With HSE06, we obtain for interstitial B in Bi3SbTe6 [R-3m] (an ordered alloy) (remark: a lower state may be missing; spin-orbit coupling matters here, and is left out; this method missed its lab check) a transition level above valence band (+3/+1) of 0.38 eV and a transition level below conduction band (+3/+1) of 0.34 eV.

With r2SCAN ΔSCF on r2SCAN+rVV10 geometries, we obtain for a C atom (bonded to 3 H and C) of intact adsorbed BuSH on bare Co(0001) (coverage 1.19 per nm²) (remark: not checked against measurements; at best metastable, as a reacted form is lower) an initial-state part of the C 1s shift (relative to C bonded to 3 H and C in gaseous BuSH, after adding the adsorbate-free surface's work function) of 0.95 eV.

With r²SCAN, we obtain for rhodium aluminide (RhAl) [Pm-3m, no. 221] (tensile loading in the [111] direction, uniaxial stress state) (remark: past the first instability in r2SCAN) a lowest phonon frequency (over a small supercell's wavevectors without the translations, negative if imaginary, at 17.5% tensile strain) of -1.03 THz.

Calculations on substitutional Sc on the C site (Sc_C) in silicon carbodiimide nitride (Si2CN4) [Aea2, no. 41] with HSE06 (remark: this charge state isn't settled) yield a distance from the Sc atom to its nearest neighbour, N (charge -3) of 1.90 Å and a displacement of the Sc atom from the lattice site (charge -3) of 1.61 Å.